Computed values

With PBEsol, we obtain for In3 N8 Sc5 (Pmmm) a formation energy from the elements of -1.18 eV/atom. With MS2, we obtain for As1 Mo1 Ni1 (P6̄2m) (remark: doubtful: it includes the strain energy of another functional's geometry) a formation energy from the elements of -0.27 eV/atom. With LDA, we obtain for Cu2ZnI4 (P-42m) a formation energy from the elements of -0.61 eV/atom. With HSE06, we obtain for CoGe2 (Fm-3m) a formation energy from the elements of 0.05 eV/atom. Calculations on Hf1 Ir1 Rh1 Sn1 (F4̄3m) with LDA yield a formation energy from the elements of -0.69 eV/atom. With r2SCAN+D3(BJ), we obtain for H4SnP2F2 (C2/m) a formation energy from the elements of -0.71 eV/atom. Calculations on SnPbGe10 (Cm) with r2SCAN+rVV10+SOC (remark: doubtful: it includes the strain energy of another functional's geometry) yield a formation energy from the elements of 0.10 eV/atom. With rev-vdW-DF2, we obtain for Hg2Zn5STe6 (R3m) (remark: doubtful: it includes the strain energy of another functional's geometry) a formation energy from the elements of -0.33 eV/atom. Calculations on Ge1 Hg2 P4 Sn1 (I4̄) with MS-B86bl yield a formation energy from the elements of 0.04 eV/atom. Calculations on Sc2 Zn1 Zr3 (P4/mmm) with vdW-DF3-opt2 yield a formation energy from the elements of -0.08 eV/atom. With rVV10, we obtain for Pb4Br4I3Cl (Cm) a formation energy from the elements of -1.11 eV/atom. With MACE-MPA-0 (machine-learned potential), we obtain for Ag2 In2 Sb1 Sn1 (P4̄m2) a formation energy from the elements of 0.00 eV/atom.